Calculated properties

[HSEsol] Co2O4Ru (Imma), +2% [010] uniaxial strain: total magnetic moment per atom = 0.4 μ_B/atom
[TPSS] Hf2N3V (P2_1/m): total magnetic moment per atom = 0.2 μ_B/atom
[PET-MAD-S 1.6 (machine-learned potential)] Al3GaIn2N6 (Cm), biaxial ε_∥ = -1.5%, (001) plane: ΔE vs. the undeformed cell = 5.722 meV/atom, average in-plane normal stress (+ tensile, − compressive) = -5.158 GPa
[PBE] AlSb (F-43m): calculated direct band gap = 1.487 eV [experiment: smallest direct gap = 2.22 eV (300 K, optical)]